(100)-oriented orthorhombic PN2H surface in P212121, outermost layer H (out of NH), subsurface N, N (out of NH) and P, from the bulk band edges by DFT-r2SCAN => electron affinity -0.5 eV
(001)-oriented monoclinic Sr2SnVO6 surface in P21/c, outermost layer Sr2O2, subsurface 2 O, from the bulk band edges by r2SCAN+U => electron affinity 1.6 eV
Ba2ZrVO6 in I4/mmm, (110) surface, ending in Ba2O2 over ZrVO4, from the bulk band edges by DFT-HSE06 => electron affinity 1.0 eV
(113)-oriented triclinic ordered Ge0.0625Si0.9375 surface in P-1, outermost layer GeSi15, subsurface GeSi15, from the bulk band edges by DFT-HSE06 => electron affinity 4.1 eV
Ba3Ho4O9 in R32, (0001) surface, ending in Ho over 3 O, from the bulk band edges by DFT-r2SCAN (remark: 4f levels left out) => electron affinity -1.6 eV
FeF3 in Pm-3m, (110) surface, ending in half a plane of FeF over 2 F, from the bulk band edges by r2SCAN+U => electron affinity 6.5 eV
(101)-oriented tetragonal Ti2Mn2CoIrSi2 surface in P-4m2, outermost layer 2 Mn, subsurface 2 Si, from the bulk band edges by DFT-r2SCAN => electron affinity 3.3 eV
(010)-oriented monoclinic Ca2AlSbO6 surface in P21/c, outermost layer 2 O, subsurface Ca, from the bulk band edges by DFT-HSE06 => electron affinity 2.8 eV
BeSe in P42/mnm, (100) surface, ending in Be over Se, from the bulk band edges by DFT-r2SCAN => electron affinity 2.9 eV
(001)-oriented orthorhombic Ag(AsF6)F surface in Pnma, outermost layer 2 F, subsurface F, As (out of AsF2), F, 2 F (out of AsF2) and F, from the bulk band edges by DFT-HSE06 (remark: The electron affinity lies outside the usual range, so it may be wrong) => electron affinity 9.1 eV
NaGe3P3 in Pmc21, (011) surface, ending in Ge over Na, from the bulk band edges by DFT-r2SCAN => electron affinity 3.3 eV
SbSiSe3 in R-3, (10-14) surface, ending in Se over Se, Sb and Si, from the bulk band edges by DFT-HSE06 => electron affinity 4.3 eV
(021)-oriented triclinic C6H4AgN5 surface in P-1, outermost layer H, subsurface AgCNH2, from the bulk band edges by r2SCAN+rVV10 => electron affinity 2.9 eV
(001)-oriented monoclinic BaIn2As2 surface in P2/m, outermost layer In, subsurface As, from the bulk band edges by DFT-HSE06 => electron affinity 2.8 eV
(011)-oriented triclinic AgCoPO4 surface in P-1, outermost layer 2 O, subsurface AgCoP, from the bulk band edges by DFT-HSE06 => electron affinity 4.0 eV
ZnNbO3F in C2/m, (20-1) surface, ending in F over Zn and 2 O, from the bulk band edges by DFT-HSE06 => electron affinity 3.0 eV
CaGa2O4 in Pna21, (100) surface, ending in O (out of 3 O) over 2 O (out of 3 O) and CaO, from the bulk band edges by DFT-HSE06 => electron affinity 2.9 eV
defect chalcopyrite ZnGa2Se4 in I-4, (100) surface, ending in half a plane of Se over ZnGa2, from the bulk band edges by DFT-HSE06 => electron affinity 4.5 eV
Ca3Ga2Ge4O14 in C2, (20-1) surface, ending in O over Ge, from the bulk band edges by DFT-HSE06 => electron affinity 3.2 eV
(101)-oriented tetragonal TaVO5 surface in P4/n, outermost layer O, subsurface a half-occupied layer of O and O, from the bulk band edges by DFT-HSE06 => electron affinity 6.2 eV
(010)-oriented orthorhombic CsEuBr3 surface in Pnma, outermost layer Br, subsurface Eu, from the bulk band edges by r2SCAN+rVV10 => electron affinity 1.6 eV
(1-10)-oriented triclinic C20H26O16Zn2 surface in P-1, outermost layer O (out of ZnC3HO2), subsurface H, C, O, ZnC3HO (out of ZnC3HO2) and CO, from the bulk band edges by DFT-HSE06 => electron affinity 2.8 eV
(11-20)-oriented rhombohedral double perovskite Ba2BiSbO6 surface, outermost layer a half-occupied layer of O, subsurface O, from the bulk band edges by DFT-HSE06 => electron affinity 2.6 eV
RuSbTe in P21, (001) surface, ending in Sb over Te, from the bulk band edges by DFT-r2SCAN => electron affinity 4.1 eV